crystal & space group & case & method & remark & result \\
\hline
Ca2ScPt7P3 & I-4m2 & neutral point defect V_P (4-fold site), 26-atom cell, from the pure elements & PBEsol & - & formation energy 3.27 eV \\
Ba2SnP2 & P2_1/c & - & rMS-RPBEl & doubtful: it includes the strain energy of another functional's geometry & formation energy -0.87 eV per atom \\
wolframite-type GaNbO4 & - & - & GW (G0W0 from r2SCAN) & - & computed widest gap near the Fermi level 4.819 eV; computed gap between filled and empty levels 4.819 eV \\
K2TlCl3(001) slab & Immm & 6.7 Å film & HISS & - & ionization potential 5.84 eV \\
YTe2(100) slab & P4/nmm & 11.0 Å film & HSE06 & - & work function 5.63 eV \\
YNi2Ga & R-3m & - & PBEsol & without LO-TO splitting & highest zone-center phonon frequency 265 cm⁻¹ \\
VMnS4 & P-1 & - & HSE06 & doubtful: the run may have ended in a false, metastable or unconverged electronic or spin state & computed band gap 0.00 eV \\
Sc4AgGa2Al & R-3m & neutral point defect Al_Sc (next to 1 Ag, 3 Al and 4 Ga), 32-atom cell, from the pure elements & PET-OMAD-S (machine-learned potential) & - & formation energy 0.80 eV \\
MgIn2GeO6 & R3 & neutral point defect V_O (site 1 of 2), 40-atom cell, from the pure elements & LDA & doubtful: it includes the strain energy of another functional's geometry & formation energy 4.94 eV \\
Hg2Zn3S4Se(100) slab & I-4m2 & 5.9 Å film & PBEsol & - & electron affinity 4.25 eV \\
InGaAl2N4 & Amm2 & neutral point defect V_In, 32-atom cell & B3LYP & doubtful & computed widest gap near the Fermi level 1.165 eV \\
Heusler NbRu2Al & - & point defect Bi_Nb, 25% Bi & PBEsol+DMFT & - & largest lasting moment of a d shell in the paramagnet 0.047 μB; largest instantaneous moment of a d shell 1.645 μB \\
zircon-type YbAsO4 & - & - & PBEsol & - & shear modulus (Hill average) 66.76 GPa; Young's modulus (Hill average) 174.6 GPa; elastic constant C11 268.2 GPa; elastic constant C12 49.07 GPa; elastic constant C13 102.0 GPa; elastic constant C33 348.3 GPa \\
BaNbRhO6(11-20) slab & P312 & 10.5 Å film & PBEsol & doubtful: the cells may be in different spin or electronic states, so their differences needn't come from the stated change & electron affinity 5.77 eV \\
Sc4IrRh3Pt4Zn4 & P-43m & - & r2SCAN & - & density of states within about 0.4 eV of the Fermi level 0.397 states/eV per atom; energy of mixing from ScRhPtZn and ScIrPtZn in the F-43m structure -0.079 meV/atom \\
In7NP6 & Cm & point defect S_P (site 3 of 3), 1 in 12 & HSE06 & - & computed gap between filled and empty levels 0.000 eV \\
Ca3GeN3 & R-3 & point defect P_N, 1 in 12 & r2SCAN+rVV10 & - & computed widest gap near the Fermi level 0.769 eV; computed gap between filled and empty levels 0.769 eV \\
A15 V3Ge & Pm-3n & point defect Re_Ge, 1 in 8 & rev-vdW-DF2 & - & density of states within about 0.4 eV of the Fermi level 1.137 states/eV per atom \\
RuPtP & F-43m & (110) surface, 7.8 Å film & LDA & doubtful: it includes the strain energy of another functional's geometry & surface energy 2.14 J/m² \\
MoNi5(10-10) slab & P-62m & 15.1 Å film & r2SCAN+rVV10 & - & work function 4.87 eV \\
Ti4FeNi & P4/mmm & (110) surface, 8.4 Å film & PET-OMat-S (machine-learned potential) & - & surface energy 1.82 J/m² \\
Ba2AgSbO6 & I4/m & neutral Sb vacancy, 50-atom cell, from the pure elements & BEEF-vdW & doubtful: it includes the strain energy of another functional's geometry & formation energy 9.28 eV \\
AuCu2Sn3 & P63/mmc & - & SG4 & - & density of states within about 0.4 eV of the Fermi level 0.321 states/eV per atom \\
Nb8Fe & Fmmm & (010) surface, 9.7 Å film & HSEsol & doubtful: it includes the strain energy of another functional's geometry & surface energy 2.62 J/m² \\
AlB2-type MnB2 & P6/mmm & Zn substituting for Mn, 1 in 8 & MS1 & doubtful: it includes the strain energy of another functional's geometry & substitution energy 2.85 eV \\
Pb4S3Se(100) slab & Pmmn & 8.4 Å film & PBEsol & - & surface energy 0.34 J/m² \\
CaFe2BiO6 & R3 & point defect Mn_Fe (site 2 of 2), 1 in 8 & r2SCAN & - & lattice constant a 5.455 Å; lattice constant c 13.36 Å; mean distance from the doped site to its 6 nearest neighbours 1.916 Å; change in volume per atom -0.119 % \\
In3GaTeSe3 & Pm & sheet, 1 layer & rev-vdW-DF2 & doubtful & electron affinity 4.34 eV \\
Al4N3P & Pm & neutral F interstitial, 32-atom cell & MGGAC & doubtful & net spin moment of the cell 0.334 μB; largest spin moment on one atom 0.053 μB \\
HfZr5NbN7 & R3m & neutral point defect Hf_Zr (site 4 of 5), 42-atom cell & r2SCAN & - & density of states within about 0.4 eV of the Fermi level 0.328 states/eV per atom \\
KTl2Br3 & C2/m & point defect Cl_Br (site 2 of 2), 1 in 15 & AM05 & doubtful: it includes the strain energy of another functional's geometry & substitution energy -0.21 eV \\
Sc2PdCu(110) slab & P4/mmm & 6.9 Å film & HSE06 & - & density of states within about 0.2 eV of the Fermi level 0.686 states/eV per atom \\